Computed values

- In2GaAl3N6 [No. 8], +1.5% isotropic strain within the (001) plane: PET-MAD-S 1.6 (machine-learned potential) strain-induced change in total energy 5.571 meV atom⁻¹, avg. in-plane stress (+ = tension) 4.794 GPa
- ordered TiTa0.5Nb0.5O4 [No. 6], +2.4% isotropic strain within the (100) plane: GGA-PBEsol a-axis length 4.578 Å, lattice parameter b 3.033 Å, c 9.704 Å, volumetric mass density 6.131 g/cm^3, average nearest-neighbour interatomic distance 1.971 Å, shortest O nearest-neighbour distance 1.937 Å
- SrNbO3 [Imma]: AM05 DOS at the Fermi level 0.265 states/eV per atom
- ordered Cs0.5Rb0.5AlCl3 [No. 216]: GGA-PBEsol V/N 27.4 Å3/atom
- TiTaWN3 [No. 6], at p = 3 GPa: r²SCAN a-axis length 5.729 Å, lattice parameter b 2.883 Å, c 7.526 Å, volumetric mass density 12.42 g/cm^3, average nearest-neighbour interatomic distance 2.156 Å, shortest Ti nearest-neighbour distance 2.149 Å
- NiAs-type BaO [No. 194], +1% isotropic strain within the (0001) plane: PBE+D3(BJ) V/N 21.0 Å3/atom
- hcp Y, uniaxially strained by +1.5% along [11-20], zero transverse strain: MEAM (force field) strain-induced change in total energy 1.738 meV atom⁻¹, uniaxial stress (tension positive) 1.105 GPa
- ordered Ba0.5Ca0.5HfO3 [No. 123]: vdW-DF-cx (remark: doubtful: it includes the strain energy of another functional's geometry) formation energy per atom -3.60 eV/atom
- Ni21Ga2B6 [No. 225]: GGA-PBE a-axis length 10.46 Å
- SrZnAl2As [No. 156]: AM05 formation energy per atom -0.24 eV/atom
- ordered Sc0.25In0.375Al0.375N [No. 35]: GGA-PBEsol theoretical direct gap Eg,dir 1.502 eV
- In7P6As [No. 160]: GGA-PBEsol a-axis length 4.175 Å, c 71.58 Å, volumetric mass density 4.909 g/cm^3, average nearest-neighbour interatomic distance 2.548 Å
- ordered CuIn0.5Ga0.5O2 [No. 164]: GGA-PBEsol volumetric mass density 6.390 g/cm^3, average nearest-neighbour interatomic distance 1.896 Å, a-axis length 3.127 Å, c 11.52 Å, avg. NN distance at the Ga site (6 neighbors) 2.042 Å
- MoCo2Si [No. 225], constrained to the CrCo2Si lattice: r²SCAN magnetic moment 0.97 μB per atom
- TaSbO5 [Cmmm]: revPBE V/N 14.3 Å3/atom
- ordered Sc0.4Ga0.4Al0.2N [No. 160]: PET-OMAD-S+D3(BJ) (machine-learned potential) c44 142.7 GPa, Poisson's ratio (Voigt–Reuss–Hill average) 0.223, aggregate compressional wave velocity VP 8.830 km s⁻¹, transverse wave speed cT in a polycrystalline solid 5.276 km s⁻¹, ΘD (elastic) 816.1 K
- ordered K0.5Rb0.5YCdAs2 [No. 8], -1.5% isotropic strain within the (001) plane: GGA-PBEsol theoretical E_gap 0.80 eV
- NaMnVF6 [No. 102]: GGA-PBEsol DOS near EF (about ±0.4 eV) 0.458 states/eV per atom, degree of spin polarisation around EF 100 %, maximum local spin moment 4.416 Bohr magnetons
- Ta4VCN4 [No. 8]: GGA-PBE formation energy per atom -0.97 eV/atom
- Ga2NP [No. 115]: LDA V/N 15.0 Å3/atom
- CaH12O6Br2 [No. 150]: HSE06@PBE theoretical E_gap 5.48 eV
- ScPb2NbO6 [Pmm2]: GGA-PBEsol (remark: doubtful) effective mass of electrons 0.87 m0
- InAu3O2 [No. 51], under uniaxial strain of +2.25% in the [001] direction: GGA-PBEsol DOS near EF (about ±0.4 eV) 0.204 states/eV per atom, strain-induced change in total energy 0.337 meV atom⁻¹, uniaxial stress (tension positive) 0.326 GPa
- AlB7N8 [No. 8], at p = 2 GPa: PET-OMAD-S+D3(BJ) (machine-learned potential) V/N 9.0 Å3/atom